Simulation summary

Compound  Case  Method  Remark  Initial-state O 1s core-level binding energy shift relative to the O average in the defect-free film [eV]  Change in the atom's initial-state O 1s binding energy on introducing the defect [eV]
InGaZnO4 with an amorphous structure  O atom (neighbours Ga at 1.93 Å (which has 4 O), In at 2.16 Å (5 O), In at 2.17 Å (6 O), In at 2.34 Å (6 O); 2.5 Å from the defect) at an O vacancy (charge 0; the missing O was bonded to 3 In and 1 Ga; nearest metals In at 1.8 Å, In at 2.0 Å, In at 2.2 Å, Ga at 2.4 Å and Ga at 3.3 Å)  r2SCAN  not checked against measurements; a learned potential made the glass; with the core hole its sign may differ  0.28  0.46